Cs2LiAlBr6 in Fm-3m
functional: r2SCAN+rVV10
electron DOS effective mass: 0.41 m₀
N_c at room temperature: 6.6e+18 per cm³
ΔE to next CB: 2.64 eV
m_h*: 1.5 m₀
hole DOS mass m_dh: 5.7 m₀
N_V (300 K): 3.4e+20 per cm³

orthorhombic Ru5NiSc6 in Immm
functional: DFT (r2SCAN)
optical dielectric constant (real part, 633 nm): 2.3
optical dielectric constant (imaginary part, 633 nm): 10